Simulation summary

At the r2SCAN+rVV10 level, polar orthorhombic (Pca21) HfO2 ((011) film, biaxial in-plane strain of +3%) shows an effective CN of Hf of 6.5, a mean bond length around Hf of 2.141 Å, an effective CN of O of 3.3 and a mean bond length around O of 2.142 Å.